DFT results

monoclinic LiVF5 (C2/c, monoclinic) / r²SCAN+U / average volume per atom: 12.2 Å3/atom
natroxalate (Na2C2O4), (11-1)-oriented surface / r2SCAN meta-GGA / ionization energy: 6.12 eV
tetragonal FeCoPd6 (P4/mmm, tetragonal) / r2SCAN meta-GGA / ΔEf: -0.07 eV atom⁻¹
Zn4Si2O7(OH)2·H2O (Imm2) / G₀W₀@r²SCAN / offset of the lowest direct bandgap above the fundamental bandgap in one-shot GW before excitonic corrections: 0.26 eV
tetragonal NiRh (P4/mmm, tetragonal) / r2SCAN meta-GGA / calculated density: 10.77 g/cm^3 / E_compound − E_competing phases: 38 meV per atom / cohesive energy (E_coh): 5.01 eV atom⁻¹ / density of states at the Fermi level: 1.00 per eV per atom
monoclinic Ti2Si2O7 (C2/m, monoclinic) / r2SCAN meta-GGA / maximum local magnetic moment: 0.69 Bohr magnetons / saturation magnetisation μ_0M_s: 0.00 T / ferromagnetic stabilization energy relative to the lowest competing magnetic order: -2 meV per magnetic atom
hexagonal Ni2HfSi (P63/mmc, hexagonal) / r2SCAN meta-GGA (remark: the magnetic order is undecided) / magnetic moment: 0.04 μB per atom
orthorhombic Co2GeP (Pmn21, orthorhombic) / r2SCAN meta-GGA / rigidity modulus: 118 GPa / tensile modulus: 295 GPa
monoclinic NiWO4 (P2/c, monoclinic) / r2SCAN meta-GGA (remark: not an altermagnet) / maximum spin polarization of the current over all directions: 0.00 % / maximum altermagnetic spin splitting: 0.00 eV / mean altermagnetic band splitting: 0.000 eV
orthorhombic Ca4AsBr5 (Cmmm, orthorhombic) / HSE06 hybrid DFT / calculated Eg: 2.79 eV
monoclinic AgPtO2 (P2/m, monoclinic) / AFQMC on the volume (with the RPA's size correction) / bulk modulus from auxiliary-field quantum Monte Carlo: 141.2 GPa / AFQMC atomic volume: 13.52 Å3/atom / relative AFQMC correction to the equilibrium volume: -0.4 %
Hf6TcFe5 (Immm), (100) surface, no spin / r2SCAN meta-GGA / surface formation energy: 2.72 J m-2
tetragonal TaVO4 (I41md, tetragonal) / HSE06 hybrid DFT / calculated smallest direct gap: 2.85 eV / calculated density: 7.42 g/cm^3 / E_compound − E_competing phases: -39 meV per atom
triclinic InSe3 (P1, triclinic) / r²SCAN+rVV10 / K0: 20 GPa
MnP-type MoAs / r2SCAN meta-GGA / K0: 179 GPa
orthorhombic Ca4N2S (Cmcm, orthorhombic) / G₀W₀@HSE06 / minimum direct G0W0 band gap (HSE06 starting point): 2.46 eV / excess of the smallest direct quasiparticle bandgap over the fundamental one in one-shot GW from HSE06: 0.12 eV